{"formula": "Cu(111) slab, initially bare, with O surface coverage of 1.5 atoms per square nanometre", "case": "simulation cell with a 0.66 nm² cross-section parallel to the surface", "xc": "RPBE//r2SCAN+rVV10", "remark": "r2SCAN+rVV10 missed its lab check on level shifts", "work function Φ [eV]": 4.94, "work function change relative to the unmodified surface [eV]": 0.28}
{"formula": "cubic Al", "sg": "No. 225", "case": "free-standing (111) nanofilm (thickness 0.23 nm), thickness of 1 atomic plane", "xc": "r2SCAN meta-GGA", "remark": "this method missed its lab check on elements' work functions", "work function [eV]": 4.44}
{"formula": "Ru(0001) slab, initially bare, with S surface coverage of 4.0 atoms per square nanometre", "case": "simulation cell with a 0.76 nm² cross-section parallel to the surface", "xc": "RPBE//r2SCAN+rVV10", "remark": "r2SCAN+rVV10 missed its lab check on level shifts", "work function Φ [eV]": 4.93, "work function change relative to the unmodified surface [eV]": 0.13}
{"formula": "NiAl", "sg": "Pm-3m", "case": "free-standing 1.71 nm diameter [100] nanowire, 56 atoms per repeat, as Al28Ni28", "xc": "r2SCAN meta-GGA", "remark": "this method missed its lab check on elements' work functions", "work function [eV]": 4.54}
{"formula": "CN-covered Mo(110)", "case": "1.12 nm² of surface per periodic cell", "xc": "rev-vdW-DF2", "φ (coverage 3.6 nm⁻²) [eV]": 5.04, "Bader net charge per adsorbed species (mean) at 3.6/nm² [e]": -1.31, "φ (coverage 4.5 nm⁻²) [eV]": 5.12, "Bader net charge per adsorbed species (mean) at 4.5/nm² [e]": -1.26, "φ (coverage 5.3 nm⁻²) [eV]": 5.18, "Bader net charge per adsorbed species (mean) at 5.3/nm² [e]": -1.22}
{"formula": "cubic Al3 Sc1", "sg": "No. 221", "case": "isolated [111] wire in vacuum, 1.68 nm in diameter,, modeled as a periodic Al69Sc23 cell of 92 atoms", "xc": "PBEsol on rescaled r2SCAN geometries", "remark": "this method missed its lab check on elements' work functions", "work function [eV]": 3.85}
{"formula": "an adlayer of NH2 on Ni/Si-terminated NiSi(010) (axes b < a < c)", "case": "1.16 nm² cell", "xc": "rev-vdW-DF2", "remark": "at best metastable in rev-vdW-DF2; lies above a mixture of thinner and denser layers in rev-vdW-DF2", "φ (coverage 8.7 nm⁻²) [eV]": 2.98, "Bader net charge per adsorbed species (mean) at 8.7/nm² [e]": -0.68}
{"formula": "(CH3)3CN-covered W(110)", "case": "1.14 nm² of surface per periodic cell", "xc": "rev-vdW-DF2", "remark": "the surface itself rearranges; a forced packing, past saturation", "φ (coverage 4.4 nm⁻²) [eV]": 3.25, "Bader net charge per adsorbed species (mean) at 4.4/nm² [e]": -0.95}
{"formula": "cubic N1 Ti1", "sg": "No. 225", "case": "isolated [111] wire in vacuum, 0.63 nm in diameter,, modeled as a periodic Ti12N12 cell of 24 atoms", "xc": "r2SCAN meta-GGA", "remark": "this method missed its lab check on elements' work functions; magnetic here, unlike the bulk, perhaps spuriously", "work function [eV]": 3.31}
{"formula": "NH3 overlayer on tetragonal MoSi2(110) (mixed Mo/Si termination)", "case": "1.25 nm² of surface per periodic cell", "xc": "rev-vdW-DF2", "φ (coverage 0.8 nm⁻²) [eV]": 3.81, "Bader net charge per adsorbed species (mean) at 0.8/nm² [e]": 0.08, "φ (coverage 3.2 nm⁻²) [eV]": 2.57, "Bader net charge per adsorbed species (mean) at 3.2/nm² [e]": 0.02}
{"formula": "cubic Co1 Si2", "sg": "No. 225", "case": "free-standing (111) nanofilm (thickness 1.23 nm), 12 atomic planes, both surfaces ending in Si 0.77 Å above the adjacent Co plane as cut, ordered O overlayer adsorbed on the upper surface at a coverage of 8.2 atoms nm⁻²", "xc": "PBEsol on rescaled r2SCAN geometries", "remark": "this method missed its lab check on elements' work functions", "electron work function W, mean of the top and bottom sides [eV]": 6.01}
{"formula": "Ir(111) slab, initially bare, with N surface coverage of 3.9 atoms per square nanometre", "case": "simulation cell with a 0.76 nm² cross-section parallel to the surface", "xc": "r2SCAN+rVV10", "remark": "this method missed its lab check on level shifts", "work function Φ [eV]": 5.88, "work function change relative to the unmodified surface [eV]": 0.23}